Relaxed structures from a DFT study of Be on Ga's site next to Mg on Ga's site in Ga2O3 (C2/m)

They can include metastable forms and reference structures, such as a clean host or a free molecule. Learned potentials proposed many of the starting structures, and made any amorphous part.

A periodic cell (BeGa66MgO102), relaxed in HSE06:
170
Lattice="-3.3664 -4.563 -11.2802 -1.3865 -12.168 5.6401 -10.8923 6.084 -5.6401" pbc="T T T"
Ga -13.564 1.524 -15.27
O -13.093 -1.512 -13.502
O -13.098 1.531 -13.499
O -13.096 -4.577 -13.447
Ga -10.191 -3.031 -12.964
Ga -10.203 0.022 -12.943
O -9.221 -4.559 -12.656
O -9.218 -1.506 -12.667
Ga -13.453 -6.082 -12.276
Ga -13.434 -3.016 -12.344
Ga -13.448 0.012 -12.343
O -11.549 -3.031 -11.678
O -11.557 0.015 -11.657
O -5.411 -4.561 -11.639
O -11.518 -6.101 -11.532
O -13.543 -7.563 -10.851
O -7.473 -6.083 -10.917
O -7.455 -3.027 -10.928
O -13.607 -1.511 -10.941
O -13.55 -4.613 -10.841
Ga -11.632 -7.771 -10.425
Ga -11.661 -4.45 -10.256
Ga -11.71 -1.447 -10.266
Ga -11.717 -10.698 -10.232
Ga -5.583 -6.083 -10.22
Ga -5.572 -3.035 -10.231
Ga -11.717 1.55 -10.238
O -9.775 -4.525 -9.958
O -9.831 -7.603 -9.906
O -3.657 -6.079 -9.919
O -9.806 -1.496 -9.95
O -9.805 1.523 -9.912
Ga -8.814 -9.125 -9.614
Ga -8.828 -6.072 -9.613
Ga -8.794 -3.001 -9.627
Ga -8.813 0.008 -9.617
O -12.054 -12.188 -9.079
O -12.021 -9.116 -9.113
O -5.886 -7.615 -9.077
O -5.892 -4.553 -9.072
O -12.09 -2.945 -9.142
O -5.897 -1.511 -9.078
O -12.058 0.032 -9.074
O -12.062 3.054 -9.073
O -11.75 -5.536 -8.477
O -8.315 -6.151 -7.895
O -8.38 -3.008 -7.875
O -8.365 -12.155 -7.843
O -8.412 -9.111 -7.836
O -8.389 -0.017 -7.835
O -10.99 -4.816 -7.425
Ga -11.739 -3.05 -7.37
Ga -5.449 -13.688 -7.299
Ga -5.45 -10.646 -7.292
Ga -11.595 -9.059 -7.312
Ga -5.46 -7.608 -7.294
Ga -5.431 -4.557 -7.291
Ga -5.447 -1.513 -7.297
Ga -11.59 -0.023 -7.299
Ga -11.597 3.03 -7.301
O -4.462 -12.168 -6.986
O -10.628 -10.611 -7.028
O -4.451 -9.131 -7.002
O -10.718 -7.5 -6.967
Be -11.675 -6.257 -6.978
O -4.455 -6.091 -7.028
O -4.442 -3.027 -7.028
O -10.661 -1.592 -7.017
O -10.614 1.505 -7.002
O -10.607 4.551 -6.998
Ga -8.688 -13.681 -6.689
Ga -8.711 -10.629 -6.679
Ga -8.771 -7.56 -6.708
Mg -8.592 -4.594 -6.702
Ga -2.54 -3.033 -6.685
Ga -8.716 -1.566 -6.691
Ga -8.696 1.5 -6.682
O -6.795 -13.68 -6.01
O -6.802 -10.642 -6.009
O -12.944 -9.133 -6.008
O -6.795 -7.622 -6.005
O -12.897 -6.125 -5.976
O -6.707 -4.564 -5.961
O -6.791 -1.519 -6.001
O -6.798 1.508 -6.012
O -8.855 -12.159 -5.276
O -8.865 -9.13 -5.283
O -8.847 -6.13 -5.286
O -2.717 -4.56 -5.284
O -8.854 -3.011 -5.272
O -2.712 -1.517 -5.276
O -8.859 -0.01 -5.271
O -8.852 3.036 -5.283
Ga -6.959 -12.159 -4.599
Ga -6.964 -9.113 -4.614
Ga -13.093 -7.593 -4.596
Ga -6.953 -6.092 -4.635
Ga -6.961 -3.058 -4.621
Ga -6.963 -0.025 -4.601
Ga -6.959 3.018 -4.607
O -11.133 -4.557 -4.382
O -5.033 -15.2 -4.289
O -5.037 -12.166 -4.273
O -5.035 -9.127 -4.272
O -5.034 -6.096 -4.25
O -5.048 -0.004 -4.267
O -11.176 1.511 -4.253
O -11.191 -7.617 -4.232
O -5.044 -3.039 -4.247
O -11.183 -1.517 -4.241
Ga -4.057 -13.686 -3.966
Ga -4.062 -10.643 -3.957
Ga -10.195 -9.132 -3.981
Ga -4.041 -7.61 -3.977
Ga -10.181 -6.102 -4.016
Ga -4.059 -4.565 -3.984
Ga -10.171 -3.03 -3.976
Ga -4.054 -1.522 -3.979
Ga -10.183 -0.005 -3.956
Ga -10.201 3.044 -3.992
O -7.314 -4.576 -3.454
O -7.289 -10.642 -3.441
O -7.293 -7.607 -3.441
O -7.303 -1.535 -3.415
O -7.302 1.508 -3.449
O -3.552 -13.677 -2.209
O -3.606 -10.637 -2.187
O -9.739 -9.148 -2.204
O -3.58 -7.62 -2.196
O -9.758 -6.106 -2.229
O -3.614 -4.563 -2.198
O -9.753 -3.041 -2.175
O -3.603 -1.518 -2.199
O -3.605 1.524 -2.206
Ga -6.833 -10.659 -1.665
Ga -6.843 -7.613 -1.673
Ga -6.791 -4.586 -1.718
Ga -6.833 -1.52 -1.647
O -5.829 -12.169 -1.375
O -5.86 -9.13 -1.363
O -5.837 -6.105 -1.371
O -11.983 -4.565 -1.372
O -5.862 -3.049 -1.345
Ga -10.08 -7.63 -1.063
Ga -10.084 -4.606 -1.093
Ga -3.893 -12.168 -1.036
Ga -3.962 -9.13 -1.021
Ga -3.926 -6.09 -1.045
Ga -3.932 -3.038 -1.039
Ga -3.934 0.003 -1.042
O -2.061 -9.137 -0.351
O -8.19 -7.614 -0.372
O -2.045 -6.09 -0.356
O -8.175 -4.614 -0.441
O -2.046 -3.048 -0.361
O -4.088 -10.656 0.373
O -4.097 -7.612 0.375
O -10.23 -6.074 0.353
O -4.103 -4.563 0.375
Ga -2.184 -10.669 1.037
Ga -2.2 -4.567 1.05
Ga -2.201 -7.607 1.059
O -6.432 -9.132 1.367
O -6.438 -6.085 1.354
Ga -5.442 -10.655 1.658
Ga -5.451 -7.606 1.662
O -2.53 -12.158 2.22
O -2.514 -9.14 2.203
O -2.545 -6.086 2.215
Ga -2.086 -12.178 3.991

A periodic cell (BeGa66MgO102, charge -1, net moment 1 μB), relaxed in HSE06:
170
Lattice="-3.3664 -4.563 -11.2802 -1.3865 -12.168 5.6401 -10.8923 6.084 -5.6401" pbc="T T T"
Ga -13.57 1.519 -15.266
O -13.099 -4.572 -13.473
O -13.101 -1.527 -13.486
O -13.114 1.514 -13.492
Ga -10.208 -3.028 -12.933
Ga -10.207 0.034 -12.944
O -9.221 -1.499 -12.661
O -9.22 -4.55 -12.625
Ga -13.437 -6.089 -12.306
Ga -13.431 -3.047 -12.317
Ga -13.448 -0.004 -12.331
O -5.405 -4.558 -11.657
O -11.557 0.005 -11.652
O -11.549 -6.082 -11.603
O -11.552 -3.037 -11.64
O -13.591 -7.59 -10.895
O -7.464 -6.079 -10.917
O -13.595 -4.577 -10.894
O -7.463 -3.038 -10.921
O -13.603 -1.528 -10.913
Ga -11.706 -1.526 -10.255
Ga -11.713 -10.632 -10.239
Ga -5.578 -6.085 -10.23
Ga -11.722 -4.616 -10.153
Ga -5.575 -3.04 -10.235
Ga -11.718 1.524 -10.237
Ga -11.722 -7.563 -10.129
O -9.801 -7.609 -9.94
O -3.659 -6.089 -9.917
O -9.804 -4.563 -9.854
O -9.804 -1.52 -9.934
O -9.804 1.512 -9.906
Ga -8.815 -9.12 -9.619
Ga -8.808 -6.097 -9.596
Ga -8.803 -3.034 -9.611
Ga -8.817 -0.008 -9.614
O -12.042 -12.16 -9.083
O -12.051 -9.127 -9.065
O -5.888 -7.617 -9.081
O -5.889 -4.56 -9.075
O -12.051 -3.049 -9.079
O -5.89 -1.513 -9.079
O -12.047 -0.01 -9.079
O -12.048 3.051 -9.093
O -11.993 -6.078 -8.918
O -8.287 -6.137 -7.875
O -8.354 -3 -7.866
O -8.361 -12.155 -7.842
O -8.398 -9.109 -7.837
O -8.374 -0.003 -7.837
Ga -5.449 -10.649 -7.294
Ga -11.574 -9.042 -7.29
Ga -5.469 -7.613 -7.294
Be -11.653 -6.19 -7.304
Ga -5.453 -4.566 -7.284
Ga -11.654 -3.061 -7.311
Ga -5.433 -1.511 -7.298
Ga -11.587 -0.02 -7.302
Ga -11.598 3.036 -7.318
O -4.462 -12.173 -7.007
O -10.619 -10.607 -7.008
O -4.456 -9.132 -7.01
O -10.692 -7.472 -7.025
O -4.462 -6.097 -7.019
O -10.769 -4.727 -7.021
O -4.455 -3.04 -7.021
O -10.629 -1.565 -7.006
O -10.614 1.511 -7.01
O -10.61 4.556 -7.009
Ga -8.693 -13.681 -6.688
Ga -8.705 -10.625 -6.682
Ga -8.77 -7.549 -6.707
Mg -8.63 -4.58 -6.663
Ga -2.548 -3.045 -6.693
Ga -8.683 -1.553 -6.689
Ga -8.693 1.512 -6.676
O -12.878 -6.102 -6.09
O -6.798 -13.685 -6.017
O -6.804 -10.647 -6.01
O -12.942 -9.134 -6.012
O -6.795 -7.626 -5.997
O -6.775 -1.5 -6
O -6.791 1.522 -6.006
O -6.714 -4.558 -5.939
O -8.856 -12.168 -5.272
O -8.867 -9.133 -5.278
O -8.826 -6.141 -5.256
O -2.716 -4.569 -5.279
O -8.828 -2.981 -5.252
O -2.697 -1.514 -5.29
O -8.848 0.008 -5.271
O -8.851 3.04 -5.273
Ga -13.067 -7.591 -4.661
Ga -6.965 -12.158 -4.599
Ga -6.97 -9.105 -4.611
Ga -6.957 -6.078 -4.608
Ga -6.95 -3.049 -4.595
Ga -6.949 -0.007 -4.593
Ga -6.958 3.043 -4.597
O -11.118 -4.554 -4.445
O -5.044 -15.212 -4.297
O -5.05 -12.164 -4.282
O -5.047 -9.122 -4.273
O -11.18 -7.622 -4.258
O -5.027 -3.028 -4.253
O -11.184 -1.517 -4.259
O -5.031 0.006 -4.268
O -11.18 1.513 -4.268
O -5.036 -6.089 -4.248
Ga -4.071 -13.689 -3.991
Ga -4.069 -10.643 -3.983
Ga -10.196 -9.141 -3.976
Ga -4.055 -7.608 -3.974
Ga -10.181 -6.103 -4.016
Ga -4.061 -4.56 -3.979
Ga -10.166 -3.024 -3.987
Ga -4.033 -1.512 -3.987
Ga -10.186 -0.002 -3.973
Ga -10.199 3.039 -3.979
O -7.293 -10.638 -3.439
O -7.287 -7.604 -3.429
O -7.3 -4.562 -3.418
O -7.276 -1.514 -3.415
O -7.285 1.522 -3.434
O -3.611 -13.707 -2.225
O -3.612 -10.625 -2.214
O -9.746 -9.135 -2.198
O -3.594 -7.608 -2.196
O -9.772 -6.081 -2.224
O -3.595 -4.56 -2.201
O -9.752 -3.045 -2.201
O -3.59 -1.51 -2.206
O -3.6 1.529 -2.209
Ga -6.829 -10.653 -1.663
Ga -6.84 -7.599 -1.66
Ga -6.841 -4.56 -1.648
Ga -6.838 -1.514 -1.634
O -5.821 -12.161 -1.38
O -5.858 -9.122 -1.362
O -5.846 -6.082 -1.359
O -11.977 -4.565 -1.392
O -5.846 -3.038 -1.367
Ga -3.865 -12.172 -1.081
Ga -10.081 -7.605 -1.056
Ga -3.956 -9.127 -1.039
Ga -3.934 -6.08 -1.043
Ga -10.059 -4.567 -1.042
Ga -3.934 -3.034 -1.046
Ga -3.934 0.006 -1.044
O -2.057 -9.126 -0.365
O -8.192 -7.603 -0.372
O -2.043 -6.091 -0.361
O -8.192 -4.578 -0.364
O -2.044 -3.045 -0.37
O -4.084 -10.648 0.355
O -4.096 -7.609 0.374
O -10.243 -6.085 0.36
O -4.095 -4.566 0.37
Ga -2.179 -10.678 0.978
Ga -2.202 -4.568 1.044
Ga -2.204 -7.61 1.057
O -6.425 -9.125 1.366
O -6.432 -6.082 1.366
Ga -5.428 -10.644 1.651
Ga -5.448 -7.599 1.663
O -2.495 -12.161 2.173
O -2.503 -9.154 2.186
O -2.545 -6.088 2.211
Ga -2.079 -12.171 3.961
Ga -2.083 -9.132 3.969

A periodic cell (BeGa66MgO102, charge -2), relaxed in HSE06:
170
Lattice="-3.3664 -4.563 -11.2802 -1.3865 -12.168 5.6401 -10.8923 6.084 -5.6401" pbc="T T T"
Ga -13.573 1.52 -15.262
O -13.099 -4.567 -13.477
O -13.112 -1.521 -13.487
O -13.121 1.515 -13.488
Ga -10.207 -3.018 -12.933
Ga -10.208 0.049 -12.938
O -9.216 -4.544 -12.654
O -9.221 -1.487 -12.661
Ga -13.427 -6.085 -12.303
Ga -13.427 -3.046 -12.315
Ga -13.459 -0.002 -12.326
O -5.407 -4.56 -11.656
O -11.554 -3.019 -11.651
O -11.561 0.013 -11.652
O -11.548 -6.079 -11.614
O -13.596 -7.598 -10.899
O -7.463 -6.084 -10.921
O -13.591 -4.571 -10.901
O -7.46 -3.032 -10.924
O -13.611 -1.519 -10.916
Ga -11.714 -10.628 -10.232
Ga -5.581 -6.086 -10.233
Ga -5.576 -3.038 -10.236
Ga -11.711 -1.538 -10.239
Ga -11.717 1.524 -10.24
Ga -11.726 -7.561 -10.134
Ga -11.712 -4.616 -10.118
O -9.797 -7.61 -9.941
O -3.66 -6.087 -9.92
O -9.78 -4.563 -9.927
O -9.8 -1.521 -9.937
O -9.802 1.511 -9.906
Ga -8.812 -9.117 -9.615
Ga -8.81 -6.092 -9.588
Ga -8.803 -3.038 -9.606
Ga -8.815 -0.01 -9.613
O -12.04 -12.157 -9.078
O -12.051 -9.125 -9.063
O -5.877 -7.623 -9.089
O -5.89 -4.56 -9.082
O -12.055 -3.041 -9.076
O -5.882 -1.508 -9.082
O -12.046 -0.01 -9.081
O -12.045 3.049 -9.096
O -12.004 -6.096 -8.95
O -8.232 -6.152 -7.886
O -8.31 -2.994 -7.875
O -8.366 -12.15 -7.839
O -8.381 -9.114 -7.837
O -8.368 -0.003 -7.838
Ga -5.446 -10.653 -7.301
Ga -11.574 -9.007 -7.288
Ga -5.473 -7.613 -7.298
Be -11.5 -6.067 -7.35
Ga -5.493 -4.567 -7.283
Ga -11.569 -3.173 -7.295
Ga -5.435 -1.511 -7.298
Ga -11.581 -0.053 -7.305
Ga -11.594 3.024 -7.323
O -10.712 -4.727 -7.058
O -4.458 -12.175 -7.009
O -10.622 -10.587 -7.008
O -4.457 -9.132 -7.014
O -10.659 -7.456 -7.039
O -4.478 -6.09 -7.021
O -4.473 -3.05 -7.021
O -10.619 -1.585 -7.013
O -10.615 1.495 -7.015
O -10.611 4.548 -7.007
Ga -8.692 -13.678 -6.686
Ga -8.708 -10.62 -6.679
Ga -8.757 -7.542 -6.711
Mg -8.746 -4.591 -6.691
Ga -2.561 -3.044 -6.687
Ga -8.689 -1.564 -6.695
Ga -8.693 1.507 -6.677
O -6.795 -13.682 -6.018
O -6.799 -10.65 -6.011
O -12.943 -9.129 -6.013
O -6.793 -7.633 -5.994
O -12.896 -6.095 -6.045
O -6.777 -1.495 -6
O -6.786 1.525 -6.008
O -6.75 -4.56 -5.939
O -8.854 -12.165 -5.271
O -8.862 -9.141 -5.272
O -2.723 -4.568 -5.276
O -2.713 -1.533 -5.288
O -8.845 0.016 -5.271
O -8.851 3.041 -5.272
O -8.829 -6.155 -5.241
O -8.839 -2.974 -5.243
Ga -13.074 -7.576 -4.665
Ga -6.958 -12.156 -4.602
Ga -6.966 -9.106 -4.608
Ga -6.974 -6.071 -4.611
Ga -6.969 -3.054 -4.604
Ga -6.948 -0.006 -4.594
Ga -6.953 3.046 -4.596
O -5.047 -15.211 -4.286
O -5.042 -12.162 -4.284
O -5.043 -9.124 -4.276
O -11.184 -7.623 -4.252
O -5.046 -6.086 -4.252
O -5.042 -3.029 -4.254
O -11.183 -1.515 -4.253
O -5.03 0.011 -4.27
O -11.176 1.513 -4.273
O -11.158 -4.553 -4.25
Ga -4.066 -13.688 -3.989
Ga -4.058 -10.642 -3.985
Ga -10.197 -9.138 -3.976
Ga -4.061 -7.603 -3.976
Ga -10.192 -6.096 -4.009
Ga -4.072 -4.558 -3.98
Ga -10.173 -3.03 -3.974
Ga -4.044 -1.514 -3.987
Ga -10.183 -0.004 -3.975
Ga -10.202 3.041 -3.981
O -7.283 -10.639 -3.436
O -7.278 -7.607 -3.425
O -7.308 -4.56 -3.412
O -7.276 -1.511 -3.42
O -7.284 1.528 -3.436
O -3.62 -13.711 -2.221
O -3.61 -10.628 -2.217
O -9.748 -9.139 -2.197
O -3.608 -7.6 -2.199
O -9.758 -6.093 -2.209
O -3.604 -4.558 -2.203
O -9.734 -3.036 -2.188
O -3.598 -1.512 -2.207
O -3.603 1.533 -2.207
Ga -6.814 -10.653 -1.659
Ga -6.833 -7.601 -1.656
Ga -6.846 -4.556 -1.645
Ga -6.841 -1.508 -1.637
O -5.814 -12.166 -1.379
O -5.846 -9.121 -1.36
O -5.85 -6.078 -1.355
O -11.985 -4.569 -1.362
O -5.849 -3.035 -1.368
Ga -3.844 -12.17 -1.075
Ga -10.079 -7.607 -1.051
Ga -3.928 -9.128 -1.04
Ga -3.935 -6.08 -1.042
Ga -10.062 -4.567 -1.047
Ga -3.937 -3.032 -1.044
Ga -3.936 0.007 -1.045
O -2.045 -9.119 -0.365
O -8.185 -7.609 -0.365
O -2.041 -6.09 -0.367
O -8.193 -4.58 -0.358
O -2.043 -3.049 -0.376
O -4.088 -10.638 0.352
O -4.097 -7.599 0.371
O -10.242 -6.089 0.369
O -4.094 -4.566 0.369
Ga -2.159 -10.685 0.97
Ga -2.198 -7.626 1.043
Ga -2.197 -4.575 1.036
O -6.422 -9.122 1.371
O -6.43 -6.08 1.37
Ga -5.419 -10.641 1.649
Ga -5.443 -7.597 1.663
O -2.533 -12.168 2.19
O -2.531 -9.148 2.19
O -2.539 -6.093 2.204
Ga -2.08 -12.175 3.961
Ga -2.079 -9.136 3.961

A periodic cell (BeGa66MgO102), relaxed in DD-r2SCAN (26.5% exact exchange):
170
Lattice="-3.3153 -4.5262 -11.2031 -1.3831 -12.0698 5.6015 -10.7797 6.0349 -5.6015" pbc="T T T"
Ga -13.406 1.514 -15.162
O -12.94 -4.537 -13.352
O -12.94 -1.497 -13.406
O -12.944 1.522 -13.404
Ga -10.077 -3.004 -12.873
Ga -10.09 0.024 -12.852
O -9.111 -4.52 -12.57
O -9.106 -1.491 -12.58
Ga -13.286 -2.989 -12.254
Ga -13.3 0.015 -12.255
Ga -13.302 -6.029 -12.188
O -5.337 -4.522 -11.555
O -11.417 -3.003 -11.591
O -11.426 0.018 -11.571
O -11.387 -6.046 -11.445
O -7.367 -3 -10.856
O -13.463 -1.496 -10.866
O -13.398 -7.499 -10.774
O -7.385 -6.032 -10.844
O -13.406 -4.571 -10.767
Ga -11.506 -7.701 -10.34
Ga -11.589 -10.607 -10.159
Ga -11.532 -4.412 -10.184
Ga -5.504 -3.008 -10.16
Ga -11.583 -1.435 -10.194
Ga -11.591 1.538 -10.165
Ga -5.514 -6.032 -10.15
O -9.663 -4.485 -9.885
O -9.697 -1.482 -9.876
O -9.719 -7.538 -9.83
O -3.608 -6.029 -9.846
O -9.698 1.514 -9.838
Ga -8.687 -2.974 -9.559
Ga -8.706 -9.048 -9.544
Ga -8.721 -6.019 -9.544
Ga -8.707 0.011 -9.548
O -11.965 -2.92 -9.076
O -11.932 -12.086 -9.013
O -11.898 -9.04 -9.044
O -5.822 -7.553 -9.013
O -5.829 -4.514 -9.009
O -5.833 -1.496 -9.014
O -11.936 0.033 -9.009
O -11.941 3.031 -9.008
O -11.619 -5.496 -8.426
O -8.263 -12.055 -7.788
O -8.306 -9.038 -7.779
O -8.21 -6.102 -7.838
O -8.275 -2.978 -7.819
O -8.287 -0.014 -7.78
O -10.861 -4.775 -7.375
Ga -11.477 -8.987 -7.257
Ga -11.616 -3.026 -7.317
Ga -5.39 -13.575 -7.247
Ga -5.392 -10.558 -7.24
Ga -5.402 -7.544 -7.243
Ga -5.378 -4.518 -7.241
Ga -5.39 -1.499 -7.245
Ga -11.471 -0.021 -7.247
Ga -11.479 3.008 -7.249
O -10.512 -10.525 -6.979
O -4.395 -9.055 -6.953
O -4.402 -6.039 -6.98
O -4.388 -3.001 -6.981
O -10.545 -1.578 -6.969
O -10.499 1.496 -6.954
O -4.405 -12.067 -6.937
O -10.594 -7.443 -6.916
Be -11.547 -6.207 -6.925
O -10.493 4.517 -6.95
Ga -8.668 -7.5 -6.657
Mg -8.512 -4.555 -6.655
Ga -8.592 -13.568 -6.641
Ga -8.614 -10.543 -6.63
Ga -2.505 -3.006 -6.636
Ga -8.62 -1.55 -6.641
Ga -8.6 1.491 -6.633
O -6.717 -13.567 -5.963
O -6.725 -10.555 -5.961
O -12.809 -9.057 -5.96
O -6.719 -7.559 -5.957
O -6.715 -1.504 -5.953
O -6.721 1.498 -5.964
O -12.762 -6.071 -5.931
O -6.635 -4.525 -5.913
O -8.764 -12.059 -5.241
O -8.774 -9.055 -5.246
O -8.759 -6.079 -5.249
O -2.686 -4.52 -5.248
O -8.767 -2.984 -5.236
O -2.679 -1.503 -5.242
O -8.769 -0.008 -5.236
O -8.761 3.014 -5.246
Ga -6.888 -12.058 -4.566
Ga -6.893 -9.037 -4.578
Ga -12.964 -7.531 -4.561
Ga -6.884 -6.038 -4.6
Ga -6.891 -3.031 -4.587
Ga -6.891 -0.022 -4.566
Ga -6.887 2.997 -4.573
O -4.981 -15.076 -4.255
O -11.024 -4.518 -4.339
O -4.985 -12.065 -4.238
O -4.984 -9.049 -4.237
O -11.081 -7.554 -4.196
O -4.984 -6.044 -4.216
O -4.993 -3.012 -4.213
O -11.072 -1.503 -4.205
O -4.995 -0.001 -4.233
O -11.064 1.5 -4.219
Ga -10.074 -6.05 -3.982
Ga -4.011 -4.526 -3.954
Ga -10.093 3.021 -3.961
Ga -4.01 -13.573 -3.936
Ga -4.014 -10.553 -3.929
Ga -10.087 -9.055 -3.95
Ga -3.992 -7.545 -3.946
Ga -10.064 -3.004 -3.942
Ga -4.004 -1.507 -3.949
Ga -10.074 -0.003 -3.925
O -7.223 -10.554 -3.414
O -7.227 -7.542 -3.414
O -7.249 -4.536 -3.424
O -7.238 -1.52 -3.389
O -7.236 1.498 -3.422
O -3.508 -13.564 -2.193
O -3.558 -10.548 -2.172
O -9.635 -9.072 -2.186
O -3.534 -7.556 -2.179
O -9.653 -6.053 -2.208
O -3.57 -4.524 -2.182
O -9.647 -3.013 -2.155
O -3.558 -1.504 -2.183
O -3.559 1.514 -2.19
Ga -6.771 -10.571 -1.65
Ga -6.781 -7.55 -1.658
Ga -6.731 -4.547 -1.701
Ga -6.773 -1.505 -1.632
O -5.769 -12.069 -1.366
O -5.799 -9.055 -1.354
O -5.778 -6.054 -1.36
O -11.865 -4.524 -1.361
O -5.804 -3.022 -1.335
Ga -9.981 -7.565 -1.051
Ga -9.984 -4.565 -1.077
Ga -3.852 -12.067 -1.028
Ga -3.92 -9.053 -1.011
Ga -3.885 -6.039 -1.035
Ga -3.892 -3.012 -1.029
Ga -3.894 0.005 -1.032
O -8.109 -7.55 -0.363
O -8.094 -4.573 -0.426
O -2.023 -3.022 -0.353
O -2.036 -9.062 -0.343
O -2.021 -6.039 -0.348
O -4.052 -10.567 0.369
O -4.06 -7.548 0.371
O -10.136 -6.023 0.352
O -4.066 -4.525 0.37
Ga -2.167 -10.58 1.031
Ga -2.182 -4.529 1.044
Ga -2.182 -7.544 1.053
O -6.375 -9.055 1.362
O -6.38 -6.032 1.351
Ga -5.388 -10.566 1.649
Ga -5.396 -7.542 1.653
O -2.518 -12.058 2.207
O -2.502 -9.063 2.191
O -2.533 -6.035 2.202
Ga -2.077 -12.076 3.966

A periodic cell (BeGa66MgO102, charge -1, net moment 1 μB), relaxed in DD-r2SCAN (26.5% exact exchange):
170
Lattice="-3.3153 -4.5262 -11.2031 -1.3831 -12.0698 5.6015 -10.7797 6.0349 -5.6015" pbc="T T T"
Ga -13.41 1.505 -15.16
O -12.946 -4.536 -13.381
O -12.947 -1.516 -13.393
O -12.96 1.5 -13.399
Ga -10.093 0.031 -12.855
Ga -10.094 -3.006 -12.844
O -9.11 -1.489 -12.575
O -9.109 -4.515 -12.54
Ga -13.287 -6.041 -12.222
Ga -13.283 -3.024 -12.232
Ga -13.3 -0.005 -12.245
O -5.332 -4.522 -11.573
O -11.421 -3.016 -11.556
O -11.425 0.003 -11.568
O -11.418 -6.033 -11.522
O -13.448 -7.532 -10.825
O -7.378 -6.031 -10.845
O -13.452 -4.541 -10.824
O -7.376 -3.014 -10.849
O -13.459 -1.516 -10.841
Ga -11.586 -10.548 -10.167
Ga -5.509 -6.037 -10.16
Ga -5.506 -3.016 -10.165
Ga -11.58 -1.514 -10.185
Ga -11.591 1.511 -10.167
Ga -11.597 -7.506 -10.065
Ga -11.597 -4.58 -10.088
O -9.693 -7.549 -9.868
O -9.696 -1.509 -9.862
O -3.609 -6.041 -9.846
O -9.698 -4.527 -9.778
O -9.697 1.499 -9.834
Ga -8.709 -9.047 -9.551
Ga -8.704 -6.048 -9.53
Ga -8.699 -3.01 -9.545
Ga -8.711 -0.008 -9.547
O -11.92 -12.065 -9.019
O -11.93 -9.057 -9.002
O -5.824 -7.556 -9.019
O -5.825 -4.524 -9.013
O -11.931 -3.024 -9.018
O -5.826 -1.501 -9.016
O -11.925 -0.01 -9.016
O -11.927 3.027 -9.03
O -11.877 -6.034 -8.865
O -8.26 -12.059 -7.788
O -8.294 -9.038 -7.783
O -8.183 -6.09 -7.821
O -8.248 -2.972 -7.812
O -8.273 -0.002 -7.783
Be -11.541 -6.151 -7.263
Ga -11.542 -3.025 -7.265
Ga -11.47 -0.016 -7.252
Ga -11.481 3.013 -7.268
Ga -5.39 -10.564 -7.244
Ga -11.456 -8.974 -7.24
Ga -5.412 -7.551 -7.245
Ga -5.395 -4.53 -7.236
Ga -5.374 -1.5 -7.247
O -4.407 -12.075 -6.961
O -10.504 -10.525 -6.962
O -4.401 -9.058 -6.964
O -10.573 -7.417 -6.98
O -4.408 -6.049 -6.973
O -10.647 -4.68 -6.988
O -4.399 -3.017 -6.975
O -10.513 -1.548 -6.962
O -10.498 1.502 -6.965
O -10.496 4.519 -6.963
Ga -8.67 -7.49 -6.657
Ga -8.598 -13.571 -6.64
Ga -8.609 -10.541 -6.636
Mg -8.529 -4.543 -6.617
Ga -2.511 -3.022 -6.646
Ga -8.587 -1.539 -6.64
Ga -8.596 1.5 -6.63
O -6.721 -13.576 -5.971
O -6.727 -10.562 -5.964
O -12.806 -9.063 -5.967
O -6.719 -7.565 -5.951
O -12.741 -6.052 -6.045
O -6.697 -1.488 -5.954
O -6.714 1.509 -5.96
O -6.635 -4.521 -5.893
O -2.663 -1.502 -5.257
O -8.766 -12.071 -5.239
O -8.776 -9.059 -5.245
O -8.738 -6.09 -5.221
O -2.685 -4.533 -5.245
O -8.74 -2.958 -5.219
O -8.757 0.007 -5.238
O -8.76 3.015 -5.239
Ga -6.893 -12.061 -4.567
Ga -6.898 -9.033 -4.578
Ga -12.937 -7.531 -4.628
Ga -6.887 -6.029 -4.574
Ga -6.878 -3.024 -4.562
Ga -6.876 -0.008 -4.561
Ga -6.884 3.017 -4.564
O -11.013 -4.517 -4.394
O -4.992 -15.091 -4.263
O -4.997 -12.067 -4.249
O -4.995 -9.05 -4.24
O -11.069 -7.561 -4.225
O -4.984 -6.041 -4.214
O -4.975 -3.003 -4.22
O -11.074 -1.506 -4.227
O -4.977 0.005 -4.235
O -11.068 1.499 -4.236
Ga -4.021 -13.58 -3.963
Ga -4.019 -10.558 -3.955
Ga -10.077 -6.051 -3.984
Ga -4.013 -4.524 -3.951
Ga -10.061 -3.003 -3.956
Ga -3.982 -1.5 -3.959
Ga -10.091 3.013 -3.951
Ga -10.088 -9.066 -3.947
Ga -4.005 -7.547 -3.946
Ga -10.078 -0.004 -3.945
O -7.226 -10.553 -3.414
O -7.221 -7.543 -3.403
O -7.233 -4.525 -3.392
O -7.209 -1.502 -3.391
O -7.218 1.509 -3.409
O -3.566 -13.598 -2.21
O -3.566 -10.538 -2.199
O -9.641 -9.061 -2.183
O -3.547 -7.548 -2.181
O -9.665 -6.032 -2.205
O -3.549 -4.524 -2.187
O -9.646 -3.02 -2.184
O -3.544 -1.498 -2.19
O -3.554 1.515 -2.193
Ga -6.766 -10.567 -1.651
Ga -6.778 -7.538 -1.648
Ga -6.778 -4.523 -1.634
Ga -6.776 -1.503 -1.623
O -5.761 -12.064 -1.372
O -5.798 -9.048 -1.354
O -5.786 -6.034 -1.351
O -11.861 -4.528 -1.382
O -5.786 -3.014 -1.359
Ga -3.826 -12.073 -1.073
Ga -3.915 -9.054 -1.03
Ga -9.982 -7.544 -1.046
Ga -3.893 -6.032 -1.035
Ga -9.963 -4.53 -1.033
Ga -3.893 -3.011 -1.038
Ga -3.893 0.004 -1.036
O -2.033 -9.052 -0.358
O -8.11 -7.542 -0.363
O -2.02 -6.042 -0.355
O -8.111 -4.539 -0.355
O -2.022 -3.021 -0.364
O -4.046 -10.563 0.35
O -4.059 -7.548 0.368
O -10.149 -6.037 0.355
O -4.059 -4.53 0.364
Ga -2.159 -10.591 0.975
Ga -2.184 -4.532 1.036
Ga -2.187 -7.549 1.05
O -6.368 -9.053 1.36
O -6.375 -6.034 1.361
Ga -5.373 -10.559 1.64
Ga -5.394 -7.539 1.653
O -2.486 -12.065 2.159
O -2.496 -9.079 2.173
O -2.533 -6.039 2.196
Ga -2.072 -12.073 3.934
Ga -2.076 -9.059 3.942
